Calculated properties

crystal  symmetry  theory  result  expt.
barium calcium uranium oxide (Ba2CaUO6)  C2/m  r²SCAN  E_f -3.4 eV/atom  Ba2CaUO6 (perovskite type): formation enthalpy = -3295.8 kJ/mol (298.15 K, solution calorimetry)
yttrium manganese tin oxide (Y2MnSnO6)  R3  r²SCAN+U  magnetization M 0.0 μB/atom  -
talc-1A (Mg3Si4O10(OH)2)  -  r²SCAN+SOC  valence-band spin splitting 0.00 meV; k-linear spin-splitting coefficient of the valence band 0.00 eV Å; spin splitting ΔCB 0.00 meV; linear spin-splitting coefficient of the conduction band 0.00 eV Å  -
strontium silver nitride (Sr6Ag16N)  Im-3m  r²SCAN  interband ε2 at 3 eV 4.3; interband ε2 at 5 eV 3.8  -
Cu2PdGeS4  I-42m  r²SCAN  Bader volume averaged over Cu sites 13.3 Å^3; Bader volume averaged over Pd sites 19.6 Å^3; Bader volume averaged over Ge sites 13.1 Å^3; Bader volume averaged over S sites 22.3 Å^3  -
YBi2WO8  Cmmm  r²SCAN  principal EFG component Vzz at the Y site 12.7 ×10²¹ V/m²; yttrium electric field gradient (EFG) asymmetry parameter 0.30; principal EFG component Vzz at the Bi site -20.7 ×10²¹ V/m²; bismuth electric field gradient (EFG) asymmetry parameter 0.50; Bi NQCC (absolute value) 211 MHz; highest NQR transition frequency for Bi 34.4 MHz  -
cesium actinium uranium sulfide (Cs3Ac2US6)  C2/m  r²SCAN+rVV10  m* of holes at 4° from the a-axis 18 mₑ  -
K2Pb(OH)6  R-3  r²SCAN  cell volume per atom 11 A^3/atom  -
SiSe2  I-42d  r²SCAN+rVV10  VB1–VB2 splitting 0.32 eV  -
lanthanum titanium niobium germanide (LaTiNbGe2)  I-4m2  r²SCAN  Ge–Ge nearest-neighbor distance 2.67 Å; NN Nb–Ge separation 2.68 Å; NN Ti–Ge separation 2.68 Å; NN La–Ge separation 3.21 Å  -
NH4V3O7  P-1  r²SCAN+U+rVV10 shifted to the HSE06 gap  RI at 589 nm (along a) 2.20; n at 589 nm along the indicatrix axis 9° from the crystallographic c axis 2.34; n(589 nm, E nearly ⊥ ac) 2.82  -
intermetallic RhPt3Sn2  Pmc21  r²SCAN  resistivity–mean free path product along the worst axis 32.2 ×10⁻¹⁶ Ω m²  -
C12H22Si2  P21/c  r²SCAN  band gap Eg neglecting spin-orbit coupling (r2SCAN) 4.56 eV  -
intermetallic LaMgRh  Pnma  r²SCAN  E_f -0.6 eV/atom  -
intermetallic Hf4PdGa  I422  r²SCAN  interband ε2 at 0.5 eV 92; interband ε2 at 0.75 eV 76; interband ε2 at 1 eV 50; interband ε2 at 1.25 eV 42; interband ε2 at 1.5 eV 26; interband ε2 at 2 eV 16  -
tungsten molybdenum boride (WMoB2)  I-4m2  r²SCAN  Bader volume averaged over W sites 12.8 Å^3; Bader volume averaged over Mo sites 12.5 Å^3; Bader volume averaged over B sites 8.0 Å^3  -
intermetallic Sr2PdPt4In3  P-4m2  r²SCAN  NN Pt–In separation 2.65 Å; NN Pd–Pt separation 2.77 Å; NN Sr–Pt separation 3.18 Å  -
rubidium iron ruthenium oxide (RbFeRu2O8)  C2/m  r²SCAN+U shifted to the HSE06 gap  refractive index at 589 nm for light polarized along b 2.57; refractive index at 589 nm normal to the ab plane 2.52; RI at 589 nm (along a) 2.73  -
intermetallic La4CoCd  F-43m  r²SCAN  5d orbital population per La atom (occupied states) 2.4; band center ε_5d − EF of occupied La states -1.31 eV; 4f orbital population per La atom (occupied states) 0.1; band center ε_4f − EF of occupied La states -1.03 eV; 3d orbital population per Co atom (occupied states) 7.9; band center ε_3d − EF of occupied Co states -1.48 eV  -
C16H15BrCl3NO2  P-1  r²SCAN+rVV10  cell volume per atom 11 A^3/atom  -
rubidium plutonium fluoride (Rb3PuF7)  Cm  r²SCAN shifted to the HSE06 gap  E_onset (direct absorption, α = 1/μm) 4.19 eV; calculated optical absorption onset relative to Eg 0.02 eV; E_onset (direct absorption, α = 10/μm) 6.39 eV; 589 nm absorption coefficient due to k-conserving transitions 0.00 per μm; ideal solar cell efficiency η (thickness L = 0.5 μm, direct absorption) 0.0 %  -
intermetallic V4RuIr5  P4/mmm  r²SCAN  Bader volume averaged over V sites 9.2 Å^3; Bader volume averaged over Ru sites 12.9 Å^3; Bader volume averaged over Ir sites 17.4 Å^3  -
intermetallic Ba4ZnIn  P4/mmm  r²SCAN+rVV10  real relative permittivity (n² − k²) at 633 nm -5.1; dielectric loss factor ε″ at 633 nm wavelength 11  -
strontium gold phosphide (Sr2AuP)  P21/m  r²SCAN+rVV10  average electron effective mass 0.36 mₑ  -
molybdenum rhodium silicide (MoRhSi)  Pnma  r²SCAN  elastic modulus c44 120 GPa; elastic modulus c55 122 GPa; elastic modulus c66 167 GPa  -
intermetallic Y2Mg3Cu  R-3m  r²SCAN  reflectivity (450 nm) 44 %; reflectivity (550 nm) 53 %; reflectivity (633 nm) 66 %; reflectivity (650 nm) 67 %  -
erbium vanadium oxide (ErVO4)  I41/amd  r²SCAN  effective mass of conduction electrons within the a–b plane 1.4 mₑ; conduction-band effective mass along c 1.0 mₑ  -
La2AsTe  R-3m  r²SCAN+rVV10  bulk modulus 66 GPa  -
uranium palladium silicide (UPd2Si2)  I4/mmm  r²SCAN  U 6d PDOS at EF (states/eV/U atom) 0.48; U 5f PDOS at EF (states/eV/U atom) 1.42; Pd 4d PDOS at EF (states/eV/Pd atom) 0.32; Si 3p PDOS at EF (states/eV/Si atom) 0.27  -
intermetallic Ag3Zn2Al6  R-3m  r²SCAN  real relative permittivity (n² − k²) at 633 nm -31; dielectric loss factor ε″ at 633 nm wavelength 22  -
terbium vanadium boride (TbVB4)  Pbam  r²SCAN  elastic modulus c44 225 GPa; elastic modulus c55 221 GPa; elastic modulus c66 226 GPa  -
C24H22Br6N4O2Pt  P-1  r²SCAN+rVV10  electron effective mass along the b axis 1.3 mₑ; electron m* at 9° relative to the c axis 5.3 mₑ  -